Computed values

According to r2SCAN on HSE06 geometries, a defect pair of a vacancy on the N sublattice and an Y-for-Al substitution (V_N–Y_Al) in w-AlN (charge 0, spin 1/2, about Cs symmetry, nucleus: N with 4 Al at 1.92 to 1.93 Å and 1 Y at 2.85 Å, 2.85 Å from the atom with the most spin) (remark: in a test radical the isotropic part was over 25% off the all-electron value) has an a_iso(¹⁴N) of 24.1 MHz and a nitrogen-14 anisotropic hyperfine parameter (A∥ − a)/2 of 2.36 MHz.
At the LAK on r2SCAN geometries level, an O atom (bonded to 1 In and 3 Zn; to 1 In, 1 Ga and 2 Zn without the defect; 3.60 Å from the defect) at an O vacancy (charge 0; the missing O was bonded to 2 Ga and 1 Zn; nearest metals Ga at 1.0 Å, Ga at 2.0 Å, Zn at 2.4 Å, Zn at 3.1 Å and Zn at 3.6 Å) in amorphous 1:3:6 indium-gallium-zinc oxide (remark: such values missed their lab check; a learned potential made the glass; the sign means little, as η is near 1) shows a C_Q(¹⁷O) of -1.74 MHz.
At the r²SCAN level, a Ga atom (bonded to 4 O; 2.39 Å from the defect) at an O vacancy with one H 3.7 Å away (charge -1; as H on metal; the missing O was bonded to 1 In and 2 Ga; the metals nearest to the vacant site are In at 1.5 Å, In at 2.0 Å, In at 2.4 Å, In at 3.3 Å and Ga at 3.3 Å) in In-Ga-O in the amorphous phase (In:Ga at. ratio 1:1) (remark: not checked against measurements; a learned potential made the glass; it may ionize in a larger cell; metals trap two of the electrons, and in HSE06 such forms are almost never as stable as charge +1; without the cell's charged background, about 0.2 eV higher per unit of positive charge; with the core hole its sign may differ) shows a Ga 1s XPS binding energy shift (initial-state approximation) referenced to the mean of all Ga sites in the defect-free film of 0.18 eV and an initial-state contribution to the Ga 1s binding energy shift, referenced to the same atom with no defect present of 0.05 eV.
At the harmonic transition-state theory on RPBE//rev-vdW-DF2 level, amidinate ligand loss from Al(CH3CH(CH2)CH3)2(Me-amd)* to give Al(CH3CH(CH2)CH3)2* and Me-amd* on Al/Ru-terminated RuAl(110) (Me-amd: N,N'-dimethylacetamidinate) (remark: the reactant is unbound in this method, so this means little) shows a log10 kf(200 °C) in s⁻¹ of 11.8, a log10 kf(300 °C) in s⁻¹ of 12.2 and a log10 kf(400 °C) in s⁻¹ of 12.5.
According to r2SCAN with semicore states, an O atom (bonded to 2 In, 1 Ga and 1 Zn at 1.96 to 2.41 Å) in amorphous In-Ga-Zn oxide (In:Ga:Zn = 4:1:1) (defect-free, quenched sample 5) (remark: such values missed their lab check; a learned potential made the glass) has a C_Q(¹⁷O) of 2.94 MHz.
At the DD-PBE0 on HSE06 geometries level, a defect pair of a Nb-for-Hf substitution and a Ca-for-Hf substitution (Nb_Hf–Ca_Hf) in monoclinic HfO2 (charge 0, spin 1/2, about C1 symmetry, nucleus: O with 3 Hf at 2.04 to 2.16 Å, 2.61 Å from the atom with the most spin) (remark: this charge is never the stable one) shows an isotropic hyperfine parameter a for ¹⁷O of -15.2 MHz, an A_dip(¹⁷O) (A∥ = A_iso + 2A_dip) of -16.3 MHz, a ¹⁷O nuclear quadrupole coupling e²Qq/h of -1.67 MHz and a Voronoi atomic spin population ρ of 0.095 electrons.
At the HSE06 ΔSCF on HSE06+D3(BJ) geometries level, an S atom (bonded to 1 O at 1.51 Å and 3 Mo at 2.36 to 2.40 Å; 1.5 Å from the defect's centre; 1.4 Å into the monolayer MoS2 from the interface) at an O dangling bond (backed by two Al) (charge +1; 0.1 Å into the amorphous Al2O3 from the interface) in a stack of amorphous Al2O3 on monolayer MoS2 (remark: atoms' shifts narrowly missed their lab check; one small model of the interface; includes a wider rearrangement of the stack; atoms move off their sites; the defect has rebonded away from its first site) shows a S 2p CLS vs. the same atom with the defect absent of 2.86 eV.
At the rev-vdW-DF2 level, dissociation of adsorbed AlCl3F into AlCl3* and F* on Al-terminated ZrAl3(110) (D0₂₃ structure) shows a TS Al···F distance (bond cleavage) of 2.71 Å, a magnitude of the imaginary frequency at the transition state in the rigid-slab approximation of 63 cm-1, a net Bader charge on the adsorbate in the activated complex of -2.15 e and an E_ZPE(TS) − E_ZPE(IS) of -0.01 eV.
According to dielectric-dependent r2SCAN hybrid on r2SCAN geometries, Ta_Si at the vacancy-type Frank partial in Si (space group #227) (Burgers vector 1/3⟨111⟩, line along ⟨110⟩, fault plane (111), core structure: 5/7 ring, with every atom fourfold, one defect per 15.4 Å of line) (remark: the same calculation in r2SCAN missed its lab check) has a defect–dislocation binding energy for q = 0, positive for attraction of 2.13 eV.
At the r2SCAN-D4/SMD//B3LYP-D4 level, the aq. reaction producing NH3 + Al(OH)3(H2O) from H2O + Al(OH)2(NH2)(H2O) (1 molar in pure water, molecules treated as undissociated, explicit solvent omitted) (remark: checked against only a few measurements) shows a G(products) − G(reactants) at 25 °C of 26.3 kJ/mol.
At the harmonic transition-state theory on RPBE//rev-vdW-DF2 level, the reaction RuCl4* → RuCl3* + Cl* on Ru/Si-terminated CsCl-type RuSi(110) precovered with 6.2 Cl per nm² (0.97 nm² cell) (remark: the saddle has no imaginary mode on a rigid slab; the surface itself rearranges; the layer rearranges into a higher form than its reference, and a lower one may exist; the search may have missed a lower arrangement of the layer; any barrier to entering the layer is left out; may be too fast, as any rise to the separated fragments isn't counted) shows a log10 of the reactive sticking coefficient at 300 °C, neglecting site blocking by the layer of -14.4.
According to HSE06, substrate-free 1L-BiOCl with one adsorbed H atom (remark: the same atoms are lower as another defect; such sites, shapes and spins missed their lab check) has a H height above the top atomic layer in charge state -1 of 1.59 Å, a net Bader charge of H in the -1 charge state of -0.30 e, a total spin moment, charge state -2 of 1 μ_B, a distance from H to the nearest Bi atom, charge state q = -2 of 1.81 Å, a H height above the top atomic layer in charge state -2 of 1.91 Å and a net Bader charge of H in the -2 charge state of -0.33 e.
According to r²SCAN, an O atom (bonded to 1 In, 1 Ga and 1 Zn; 3.13 Å from the defect) at interstitial H (charge -1; as H on metal; nearest metals Zn at 1.6 Å, In at 1.9 Å, Ga at 2.5 Å, Ga at 3.0 Å and Ga at 3.4 Å) in amorphous 1:1:2 indium-gallium-zinc oxide (remark: such values missed their lab check; a learned potential made the glass; usually not the lowest form at this charge; includes a lasting rearrangement of the glass) has a C_Q(¹⁷O) of 5.07 MHz and an EFG asymmetry parameter η of 0.82.
According to DD-r2SCAN, a defect pair of a Ti-for-Si substitution and a Mg-for-Si substitution (Ti_Si–Mg_Si) in 4H-SiC (kk configuration on Si sites, total magnetic moment 1 μ_B for q = -1 and 0 μ_B for q = -2) (remark: from an extrapolated curve; such barriers missed their lab check, and real ones can be far lower) has a ΔEb for hole capture, q = -2 (classical, from potential energy curves along the configuration coordinate) of 0.79 eV.
At the r²SCAN level, an unsupported Ø 0.62 nm nanowire with [10-10] axial orientation, made of Cu2Al3 (space group #164) (modeled as a periodic Al9Cu6 cell of 15 atoms) (remark: magnetic here, unlike the bulk, perhaps spuriously; another spin state competes) shows an electronic density of states at the Fermi energy, N(EF) of 0.603 states/(eV atom).
At the LAK on r2SCAN geometries level, a Zn atom (bonded to 4 O; 2.70 Å from the defect) at an O vacancy holding two H (charge 0; as two H on metals; the missing O was bonded to 3 In and 1 Zn; nearest metals In at 2.0 Å, In at 2.1 Å, Zn at 2.5 Å, In at 2.6 Å and Zn at 3.2 Å) in amorphous 2:1:3 indium-gallium-zinc oxide (remark: such values missed their lab check; a learned potential made the glass; the sign means little, as η is near 1) shows a C_Q(⁶⁷Zn) of 21.7 MHz.
At the rev-vdW-DF2 level, Rh(CH2CHCH2)(CO)2* + H* → Rh(CO)2* + CH3CHCH2* on Al/Rh-terminated RhAl(110) with 7.9 H/nm² precoverage (slab area 1.01 × 10⁻¹⁴ cm² per cell) (remark: this method missed its lab check on clean surfaces' barriers; the barrier may be too low, as DFT didn't follow the whole path; DFT didn't follow the whole path) shows an energy barrier measured from the isolated adsorbed reactants of 0.81 eV.
At the HSE06 on r2SCAN+rVV10 geometries level, polar Pca2₁ HfO2 containing Ho on 12.5% of cation sites together with compensating O-site vacancies on 3.12% of O sites (fully relaxed at zero stress, one Hf28Ho4O62 special quasirandom structure, uniform switching path that exchanges the polar and spacer layers) (remark: 4f levels left out) shows a computed VBM–CBM gap (at the transition state) of 5.54 eV.
According to r2SCAN molecular dynamics, one impact of a neutral 25 eV Ar atom on single layer of WSe2 (along the surface normal, projectile path 0.51 Å from Se at the top and 1.48 Å from W 1.7 Å down from the top, 0 K slab, depths from the highest atom of the host, negative above it) (remark: one trajectory, not a mean) has an E_kin of the slab at 140.8 fs of 4.06 eV and an E_kin of the slab at 354.9 fs of 4.84 eV.
At the LC-ωPBE level, a Ge dangling bond bonded to two Si atoms and one Ge atom near the interface between SiO2 and fully relaxed Si0.75Ge0.25(001) (0.9 Å into the Si0.75Ge0.25 from interface 1, total charge 0, reaction: Ge• + HCl → Ge-Cl + H) (remark: one path at one site in one model; the released atom ends up bonded, not free; an end point may not be fully relaxed; the climb out of an intermediate well exceeds this barrier; more than one step, with one saddle converged; the path dips below its start; not checked against measurements) shows an energy barrier from the initial state to the transition state of 0.46 eV.
At the rev-vdW-DF2//r2SCAN+rVV10 level, the removal of one surface atom as Ru(g) on initially bare Ru(10-10), after adsorbing 6.5 Cl per nm² (0.92 nm² cell) (remark: not checked against measurements; an upper bound; its electronic state is in doubt; r2SCAN+rVV10's magnetism here may be an artefact) shows an E_rem, lowest value among the sites found, any ligands sourced from the surface of 8.03 eV.
According to r²SCAN, a Cu-for-La substitution (Cu_La) in hexagonal La2O3 (space group #164) (net spin moment: 1 μB for charge +1, 0 μB for charge 0) (remark: it has rearranged away from the named sites; the same atoms are lower as another defect; from an extrapolated curve; such values missed their lab check) has an energy released on relaxing charge state +1 from the equilibrium geometry of charge state 0 to its own of 0.45 eV and a Huang–Rhys factor on the q = +1 potential energy surface, starting from the q = 0 structure of 14.
According to one-shot HSE06 on r2SCAN+rVV10 orbitals and geometries, a freestanding (001)-oriented rutile GeO2 (P42/mnm) film 10 cation layers thick (2×2 in-plane cell, uptake of 4 HF per face per 78 Å²) (remark: not checked against measurements; sensitive to the arrangement of H; the k-mesh can miss a band edge) has a VBM depth below the mean vacuum level of the two faces of 8.69 eV, an electron affinity referenced to the mean vacuum level of the two surfaces of 4.69 eV and a computed VBM–CBM gap (counting any surface states) of 3.99 eV.
At the DD-r2SCAN level, Pt on Sn's site in rutile SnO2 (space group P42/mnm) (net spin 1 μB at charge +1 and 0 μB at charge 0) (remark: such barriers missed their lab check, and real ones can be far lower) shows a classical e⁻ capture barrier (CCD curve crossing, q_initial = +1) of 1.09 eV, a Marcus activation energy for electron capture by the defect in charge state +1 of 1.33 eV, a ΔEb for hole capture, q = 0 (classical, from potential energy curves along the configuration coordinate) of 0.11 eV and a ΔEb for h⁺ capture (Marcus), initial charge state 0 of 0.08 eV.
According to r2SCAN ΔSCF on r2SCAN+rVV10 geometries, a C atom (in C2H5; bonded to 3 H and C) of the adsorbed product of the step AlEt3 → AlEt2* + Et* on bare (100) face of TiN (coverage = 0.86/nm2) (remark: its lab check passed, but had no case like this; the product may have lower forms) has an EB(C 1s) (EF = 0, calibrated to one experimental line) of 285.05 eV.
According to r²SCAN, a defect pair of a P-for-Te substitution and an Ag-for-Cd substitution (P_Te–Ag_Cd) in sphalerite-type CdTe (charge -1, C3v symmetry, local vibrational mode: the highest of 2, 2-fold degenerate) has a KE(defect P)/KE(mode) of 0.87, a mode KE fraction on one Cd (2.52 Å from defect P) of 0.04, a squared amplitude of the normalised mass-weighted eigenvector on a Cd atom 2.53 Å from the defect P, larger of 2 such values of 0.04 and a squared amplitude of the normalised mass-weighted eigenvector on a Cd atom 2.53 Å from the defect P, smaller of 2 such values of 0.04.
According to r2SCAN on HSE06 geometries, a defect pair of a Zn-for-Al substitution and a Ge-for-Al substitution (Zn_Al–Ge_Al) in α-Al2O3 (charge +1, spin 1/2, about C1 symmetry, nucleus: Zn with 6 O at 1.92 to 2.18 Å, part of the defect, 2.08 Å from the atom with the most spin) has a quadrupole coupling constant of ⁶⁷Zn of -32.2 MHz and a Voronoi atomic spin population ρ of 0.142 electrons.
At the r²SCAN level, a defect pair of an Y-for-Zr substitution and a N-for-O substitution (Y_Zr–N_O) in monoclinic ZrO2 (space group #14) (lowest formation energy configuration for each q) (remark: its two charges lie on unlike sites or axes; not checked against measurements) shows a (+4/+3) thermodynamic transition level above the valence band edge of 0.20 eV, a pressure coefficient of the (+4/+3) transition level relative to the valence band maximum of -26 meV/GPa and a pressure coefficient of the energy separation from the (+4/+3) level up to the CBM of 27 meV/GPa.
At the HSE06 level, a vacant In site close to the coherent, pseudomorphic In0.5Ga0.5As/InP(001) interface (6.7 Å into the InP from interface 1, at a site bonded to 4 P, Fermi level at the VBM of In0.5Ga0.5As, against tetragonal In) (remark: one site in one model; the defect moves or rebonds away from this site; not converged with the cell's size; a hybrid's energy for a metal is a doubtful reference; not checked against measurements) shows a formation energy of the -1 charge state of 4.67 eV.
At the PBEsol on r2SCAN+rVV10 geometries level, Al-doped rock-salt MgO with 2 Mg vacancies (4 Al for Mg in 16 formula units) (lowest-energy config. found, stress = 0, SG C2/m, pseudocubic a ≤ b ≤ c) (remark: this method missed its lab check) shows an ε∞ along a of 3.13, a clamped-ion permittivity along the b axis of 3.09 and an optical permittivity ε∞ along c of 3.10.
At the HSE06 level, a W-for-Pb substitution (W_Pb) in rock-salt PbSe (remark: a charge may not be stable; a further charge may be stable; this method missed its lab check) shows a most positive stable charge state of 4 e.
At the r²SCAN level, an Ru atom dissolved interstitially in amorphous SrTiO3 (averaged over the lowest-energy site in each cell) (remark: not checked against measurements; a learned potential made the glass) shows a (+4/+3) thermodynamic transition level above the valence band edge of 0.83 eV, a (+3/+2) thermodynamic transition level above the valence band edge of 1.66 eV, a (+2/+1) thermodynamic transition level above the valence band edge of 2.07 eV and a (+1/0) thermodynamic transition level above the valence band edge of 2.49 eV.